{"formula": "adsorbate-free (111) surface of CoSi2 with Si/Co/Si as its top three atomic layers", "case": "reacted SiH2Cl2 (split into ClH2Si (on Co and Si) and Cl (on Co and Si)), adsorbate coverage of 0.91 per nm²", "xc": "r2SCAN on r2SCAN+rVV10 geometries", "remark": "other products may be lower", "surface work function in the presence of the adsorbate [eV]": 5.08}
{"formula": "clean NiSi(010) (Pnma setting, b the shortest axis)", "case": "reacted GeCl4 (split into Cl3Ge (on Ni and Si) and Cl (on Si)), adsorbate coverage of 0.89 per nm²", "xc": "r2SCAN on r2SCAN+rVV10 geometries", "remark": "the thin slab distorts; the surface is metastable, as it has a lower form; other products may be lower", "surface work function in the presence of the adsorbate [eV]": 4.97}
{"formula": "pristine RuAl (110) facet", "case": "intact adsorbed SiMe2(NMe2)2, adsorbate coverage of 1.00 per nm²", "xc": "r2SCAN on r2SCAN+rVV10 geometries", "surface work function in the presence of the adsorbate [eV]": 3.13}
{"formula": "1 ML H(fcc)/Ru(0001)", "case": "reacted NH (turned into NH2 (with H from the slab, on Ru)), adsorbate coverage of 0.99 per nm²", "xc": "r2SCAN on r2SCAN+rVV10 geometries", "remark": "other products may be lower", "surface work function in the presence of the adsorbate [eV]": 4.51}
{"formula": "pristine Rh(111)", "case": "adsorbed atomic F, adsorbate coverage of 1.01 per nm²", "xc": "r2SCAN on r2SCAN+rVV10 geometries", "surface work function in the presence of the adsorbate [eV]": 5.32}
{"formula": "p(2×1)-O/Mo(110) (0.5 ML, threefold hollow)", "case": "intact adsorbed InMe3, adsorbate coverage of 0.89 per nm²", "xc": "r2SCAN on r2SCAN+rVV10 geometries", "remark": "at best metastable, as a reacted form is lower", "surface work function in the presence of the adsorbate [eV]": 4.94}
{"formula": "(111)-oriented TiN with O on every N site of the next growth layer and H attached to one of every three such O atoms", "case": "reacted ClF3 (split into Cl (on Ti), 2 × F (on Ti) and HF (with H from the slab, with no bond to the surface)), adsorbate coverage of 1.08 per nm²", "xc": "r2SCAN on r2SCAN+rVV10 geometries", "remark": "an idealized termination; other products may be lower", "surface work function in the presence of the adsorbate [eV]": 5.98}
{"formula": "pristine Co(0001)", "case": "reacted InMe3 (split into CH3In (on Co) and 2 × CH3 (on Co)), adsorbate coverage of 1.19 per nm²", "xc": "r2SCAN on r2SCAN+rVV10 geometries", "remark": "other products may be lower", "surface work function in the presence of the adsorbate [eV]": 3.84}
{"formula": "pristine Al(111)", "case": "reacted CF2 (split into CF (on Al) and F (on Al)), adsorbate coverage of 0.91 per nm²", "xc": "r2SCAN on r2SCAN+rVV10 geometries", "remark": "other products may be lower", "surface work function in the presence of the adsorbate [eV]": 4.79}
{"formula": "clean C54 TiSi2(001) surface", "case": "reacted SiH2(NHtBu)2 (split into C8H21N2Si (on Si and Ti) and H (on Si)), adsorbate coverage of 0.64 per nm²", "xc": "r2SCAN on r2SCAN+rVV10 geometries", "remark": "the thin slab distorts; the surface is metastable, as it has a lower form; other products may be lower", "surface work function in the presence of the adsorbate [eV]": 3.03}
{"formula": "pristine W(110)", "case": "intact adsorbed RuCp2, adsorbate coverage of 0.88 per nm²", "xc": "r2SCAN on r2SCAN+rVV10 geometries", "remark": "partly dissociated, with a bond stretched by over 18%", "surface work function in the presence of the adsorbate [eV]": 3.50}
{"formula": "pristine NiAl (110) facet", "case": "intact adsorbed iPrOH, adsorbate coverage of 1.08 per nm²", "xc": "r2SCAN on r2SCAN+rVV10 geometries", "surface work function in the presence of the adsorbate [eV]": 3.61}
{"formula": "Ir(111)-(2×2) with 0.25 ML of O in fcc sites", "case": "reacted HBr (split into Br (on Ir) and H (on O)), adsorbate coverage of 0.98 per nm²", "xc": "r2SCAN on r2SCAN+rVV10 geometries", "remark": "other products may be lower", "surface work function in the presence of the adsorbate [eV]": 5.46}
{"formula": "pristine Cu(111)", "case": "intact adsorbed HCHO, adsorbate coverage of 1.14 per nm²", "xc": "r2SCAN on r2SCAN+rVV10 geometries", "surface work function in the presence of the adsorbate [eV]": 4.57}